orthorhombic Ca1 O5 V2 [Pmmn] was studied in r2SCAN+DMFT at 600 K with no U on the anions, where its photon energy at which an insulator's DMFT absorption coefficient reaches 5 μm⁻¹ equals 1.8 eV, its solar absorptance α_s of the 200 nm insulating film (DMFT) equals 47 %, its DMFT-calculated linear absorption coefficient for 633 nm light equals 5.8 per μm and its reflectivity at 633 nm (DMFT) equals 14 %.